First-principles data

Mg2ScAu4Al in R-3m, neutral Sc-on-Mg antisite, 32-atom cell, from the pure elements / r2SCAN / energy of formation: -0.63 eV